the gas-phase protolysis Pt(CH3)(cod)(OH) + H2O → Pt(cod)(OH)2 + CH4, cod: 1,5-cyclooctadiene by ωB97M-V//ωB97X-D3(BJ) (remark: this method missed its lab check on activation energies) => activation enthalpy at 298 K relative to the separated reactants on the singlet surface 165.6 kJ/mol
protolysis of Pt(MeCp)Me3 with PH3 in the gas phase, yielding Pt(CH3)3(PH2) + MeCpH, MeCpH: 1-methylcyclopentadiene by ωB97M-V//ωB97X-D3(BJ) (remark: this method missed its lab check on activation energies; the saddle lies below the separated products) => activation enthalpy at 298 K relative to the separated reactants on the singlet surface 99.2 kJ/mol
metathesis reaction AlH(C2H5)2 + SiH4 → AlH2(C2H5) + SiH3CH2CH3 in the gas phase by ωB97M-V//ωB97X-D3(BJ) (remark: not checked against measurements) => activation enthalpy at 298 K relative to the separated reactants on the singlet surface 85.1 kJ/mol
the gas-phase reaction MoH2Cp2 + cyclo[CH2SiH2CH2SiH2] → MoH(CH2SiH2CH2SiH3)Cp2, second reactant: a molecular model of a carbosilane ring of two Si; surface modeled: a low-k organosilicate by PBE0-D3(BJ)//ωB97X-D3(BJ) (remark: not checked against measurements) => activation enthalpy at 298 K relative to the separated reactants on the singlet surface 236.8 kJ/mol
the gas-phase reaction HfCpCl3 + Si(NH2)(OSiH3)3 → Hf(NHSi(OSiH3)3)CpCl2 + HCl, second reactant: a molecular model of an amino group on oxide; surface modeled: silicon oxynitride by PW6B95-D3(BJ)//ωB97X-D3(BJ) (remark: not checked against measurements; the saddle lies below the separated products; another of the model's groups binds in the highest saddle, which may lie too low) => activation enthalpy at 298 K relative to the separated reactants on the singlet surface 18.5 kJ/mol
gas-phase reaction GeCl(OCH3)3 + CH3OH → Ge(OCH3)4 + HCl by PBE0-D3(BJ)//ωB97X-D3(BJ) (remark: the same calculation in ωB97M-V missed its lab check on activation energies) => activation enthalpy at 298 K relative to the separated reactants on the singlet surface 47.6 kJ/mol
metathesis reaction Ga(C2H5)3 + SiCl(CH3)3 → Ga(C2H5)2Cl + Si(CH2CH3)(CH3)3 in the gas phase by PW6B95-D3(BJ)//ωB97X-D3(BJ) (remark: not checked against measurements) => activation enthalpy at 298 K relative to the separated reactants on the singlet surface 100.2 kJ/mol
gas-phase reaction Co(tmeda)Cl2 + SiH(CH3)3 → CoH(tmeda)Cl + SiCl(CH3)3, tmeda: tetramethylethylenediamine by ωB97M-V//ωB97X-D3(BJ) (remark: not checked against measurements) => enthalpy change from separated reactants to the quartet-path TS at 298 K 97.3 kJ/mol
the gas-phase protolysis MoClF3 + HF → MoF4 + HCl by PW6B95-D3(BJ)//ωB97X-D3(BJ) (remark: the same calculation in ωB97M-V missed its lab check on activation energies) => activation enthalpy at 298 K relative to the separated reactants on the triplet surface 38.0 kJ/mol
gas-phase silylation Cu(dmap)2 + Si2H6 → Cu(SiH3)(dmap) + SiH3OCH(CH2N(CH3)2)(CH3), dmap: 1-dimethylamino-2-propoxide by PBE0-D3(BJ)//ωB97X-D3(BJ) (remark: not checked against measurements) => 298 K activation enthalpy for the doublet channel measured from the separated-reactant asymptote 26.7 kJ/mol
gas-phase ligand-exchange pathway from SiH3N(CH3)2 + Ga(CH3)3 to SiH2(CH3)(N(CH3)2) + GaH(CH3)2 by r²SCAN-D4//ωB97X-D3(BJ) (remark: not checked against measurements) => activation enthalpy at 298 K relative to the separated reactants on the singlet surface 60.0 kJ/mol
protolytic ligand exchange Co(acac)2 + HI → Co(acac)I + Hacac in the gas phase, Hacac: acetylacetone (enol), acac: acetylacetonate by ωB97M-V//ωB97X-D3(BJ) (remark: this method missed its lab check on activation energies; the saddle lies below the separated products) => enthalpy change from separated reactants to the quartet-path TS at 298 K -7.2 kJ/mol